At the harmonic transition-state theory on r2SCAN+rVV10//rev-vdW-DF2 level, the reaction TiCpCl3* + Si* → TiCpCl2* + SiCl* on Si-terminated C49-TiSi2(021) (axes a < c < b) (remark: the same calculation in rev-vdW-DF2 missed its lab check on barriers; the surface itself rearranges; a lower path, on which other bonds change too, may exist; the barrier may be too low, as DFT didn't follow the whole path) shows a common logarithm of the rate constant of the back reaction in s⁻¹ per site, at 300 °C and unit coverages of -6.3.
According to harmonic transition-state theory on RPBE//rev-vdW-DF2, the surface step BH3* + F* → BH2* + HF* on an Mo(110) slab carrying 7.1 preadsorbed F atoms per nm² (simulation cell of 1.12 nm² in the surface plane) (remark: the layer rearranges into a higher form than its reference, and a lower one may exist; an adsorbed state may be short-lived) has a common logarithm of the rate constant of the back reaction in s⁻¹ per site, at 300 °C and unit coverages of 12.0.
At the harmonic transition-state theory on rev-vdW-DF2 level, the decomposition of adsorbed MoCl2 to adsorbed MoCl and adsorbed Cl on the silicon-terminated (10-11) face of hexagonal MoSi2 (remark: this method missed its lab check on barriers; the barrier may be too low, as DFT didn't follow the whole path; the barrier may be far too high, as the path may not begin at the reactant's lowest pose; the path may not begin at the reactant's pose) shows a common logarithm of the rate constant of the back reaction in s⁻¹ per site, at 300 °C and unit coverages of 6.1.
At the harmonic transition-state theory on r2SCAN+rVV10//rev-vdW-DF2 level, the dissociation step *SiH2OH → *SiH2 + *OH on the (0001) facet of Ru (remark: the same calculation in rev-vdW-DF2 missed its lab check on barriers; the barrier may be far too high, as the path may not begin at the reactant's lowest pose) shows a common logarithm of the rate constant of the back reaction in s⁻¹ per site, at 300 °C and unit coverages of 8.3.